rev-vdW-DF2 gives the reaction NiCp(NO)* → Ni(cyclo[CCHCHCHCH])(NO)* + H* on Ni/Si-terminated NiSi(111) (remark: this method puts whole depositions too far uphill) a reaction energy (each species adsorbed separately) of -0.09 eV.
transition-state theory on ωB97M-V//r2SCAN+rVV10 predicts that the reaction Ru(tmm)(CO)3 → Ru(tmm)(CO)2* + CO (Ru(tmm)(CO)3 = tricarbonyl(trimethylenemethane)ruthenium) at a full inhibitor layer of pyridine (bound by pyridine + H* → C5H6N*; 1.4 per nm²), less one molecule per cell, on a-TiO2 with a surface OH coverage of 4.1 per nm² (1.46 nm² slab cell, gas phase at 10 Pa) (remark: not checked against measurements; an unconfirmed saddle; one patch of a glass that a learned potential made; with estimated vibrations) has a log10 of the rate constant of the reaction from the adsorbed state in s⁻¹ (250 °C) of -2.8.
r2SCAN+rVV10 predicts that Hf(OiPr)4 adsorbed on amorphous SiO2 with 4.1 OH per nm² (adsorbed without dissociation, 0.34/nm²) (remark: one small patch, and a learned potential made the glass; the surface is metastable, as it has a lower form; at best metastable, as a reacted form is lower in r2SCAN+rVV10) has a net Bader charge on the adsorbate of 0.08 e and a vacuum level shift on adsorption of -0.19 eV.
HSE06 ΔSCF on r2SCAN geometries predicts that Sn on In's site next to a vacancy of Ga in InGaZnO4 (space group P2/m) (Ga and Zn ordered in rows, charge -2, on the In site with 6 O at 2.17 to 2.23 Å, atom: Sn with 6 O at 2.03 to 2.16 Å, part of the defect) (remark: such values missed their lab check, which had only other elements) has a core-level Sn 3d binding-energy shift (relative to Sn on Ga's site at charge +1) of -1.26 eV.